Q: What does r2SCAN give for PbBi2S4 (R-3m)?
A: The density is 6.56 g/cm^3, the formation energy with respect to competing phases is 20 meV per atom and the cohesive energy (E_coh) is 3.22 eV atom⁻¹.
As measured, PbBi2S4 (galenobismutite, Pnma) has a density of 6.9 g/cm³.